{"formula": "Ba + Lu system (two neutral atoms in free space)", "case": "different orbitals for different spins, lowest state found", "xc": "scalar-relativistic r2SCAN", "remark": "spin-contaminated, so the true ground state's may differ", "number of unpaired electrons (nα − nβ) at r = 0.5 Å": 1, "number of unpaired electrons (nα − nβ) at r = 0.6 Å": 1}
{"formula": "He + Xe system (two neutral atoms in free space)", "case": "different orbitals for different spins, lowest state found", "xc": "scalar-relativistic r2SCAN", "remark": "spin-contaminated, so the true ground state's may differ", "number of unpaired electrons (nα − nβ) at r = 0.1 Å": 0.00, "number of unpaired electrons (nα − nβ) at r = 0.2 Å": 0.00, "number of unpaired electrons (nα − nβ) at r = 0.4 Å": 0.00, "number of unpaired electrons (nα − nβ) at r = 0.45 Å": 0.00, "number of unpaired electrons (nα − nβ) at r = 0.5 Å": 0.00}
{"formula": "Mn + Cd system (two neutral atoms in free space)", "case": "different orbitals for different spins, lowest state found", "xc": "scalar-relativistic r2SCAN", "number of unpaired electrons (nα − nβ) at r = 0.35 Å": 1, "number of unpaired electrons (nα − nβ) at r = 0.4 Å": 1, "number of unpaired electrons (nα − nβ) at r = 0.45 Å": 1, "number of unpaired electrons (nα − nβ) at r = 0.5 Å": 3, "number of unpaired electrons (nα − nβ) at r = 0.6 Å": 3, "number of unpaired electrons (nα − nβ) at r = 0.7 Å": 3}
{"formula": "Al + Zn system (two neutral atoms in free space)", "case": "different orbitals for different spins, lowest state found", "xc": "scalar-relativistic r2SCAN", "number of unpaired electrons (nα − nβ) at r = 0.2 Å": 1, "number of unpaired electrons (nα − nβ) at r = 0.25 Å": 1, "number of unpaired electrons (nα − nβ) at r = 0.3 Å": 1, "number of unpaired electrons (nα − nβ) at r = 0.35 Å": 1, "number of unpaired electrons (nα − nβ) at r = 0.4 Å": 1, "number of unpaired electrons (nα − nβ) at r = 0.45 Å": 1}
{"formula": "an isolated pair of neutral Ru and Tl atoms", "case": "lowest electronic state found, spin-unrestricted", "xc": "scalar-relativistic CCSD(T)", "remark": "unlike r2SCAN's", "number of unpaired electrons (nα − nβ) at r = 1.8 Å": 1}
{"formula": "Al + Cr system (two neutral atoms in free space)", "case": "different orbitals for different spins, lowest state found", "xc": "scalar-relativistic r2SCAN", "number of unpaired electrons (nα − nβ) at r = 0.15 Å": 1, "number of unpaired electrons (nα − nβ) at r = 0.2 Å": 1, "number of unpaired electrons (nα − nβ) at r = 0.25 Å": 1, "number of unpaired electrons (nα − nβ) at r = 0.35 Å": 1, "number of unpaired electrons (nα − nβ) at r = 0.4 Å": 1, "number of unpaired electrons (nα − nβ) at r = 0.45 Å": 1}
{"formula": "Ga + Sn system (two neutral atoms in free space)", "case": "different orbitals for different spins, lowest state found", "xc": "scalar-relativistic ωB97M-V", "remark": "unlike r2SCAN's", "number of unpaired electrons (nα − nβ) at r = 0.35 Å": 3}
{"formula": "an isolated pair of neutral Al and Cu atoms", "case": "lowest electronic state found, spin-unrestricted", "xc": "scalar-relativistic MP2", "remark": "unlike r2SCAN's", "number of unpaired electrons (nα − nβ) at r = 0.8 Å": 4, "number of unpaired electrons (nα − nβ) at r = 1.4 Å": 0.00}
{"formula": "Y + Ag system (two neutral atoms in free space)", "case": "different orbitals for different spins, lowest state found", "xc": "scalar-relativistic LDA", "remark": "unlike r2SCAN's", "number of unpaired electrons (nα − nβ) at r = 0.5 Å": 2, "number of unpaired electrons (nα − nβ) at r = 1.8 Å": 0.00}
{"formula": "Ca + Xe system (two neutral atoms in free space)", "case": "different orbitals for different spins, lowest state found", "xc": "scalar-relativistic r2SCAN", "remark": "spin-contaminated, so the true ground state's may differ", "number of unpaired electrons (nα − nβ) at r = 0.3 Å": 2, "number of unpaired electrons (nα − nβ) at r = 1.3 Å": 0.00}
{"formula": "Pd + Re system (two neutral atoms in free space)", "case": "different orbitals for different spins, lowest state found", "xc": "scalar-relativistic Hartree-Fock", "remark": "unlike r2SCAN's", "number of unpaired electrons (nα − nβ) at r = 0.4 Å": 3, "number of unpaired electrons (nα − nβ) at r = 0.8 Å": 5, "number of unpaired electrons (nα − nβ) at r = 0.9 Å": 5, "number of unpaired electrons (nα − nβ) at r = 1 Å": 5, "number of unpaired electrons (nα − nβ) at r = 1.6 Å": 5}
{"formula": "Ne + La system (two neutral atoms in free space)", "case": "different orbitals for different spins, lowest state found", "xc": "scalar-relativistic MP2", "remark": "unlike r2SCAN's", "number of unpaired electrons (nα − nβ) at r = 0.5 Å": 5, "number of unpaired electrons (nα − nβ) at r = 2.8 Å": 1, "number of unpaired electrons (nα − nβ) at r = 3 Å": 1}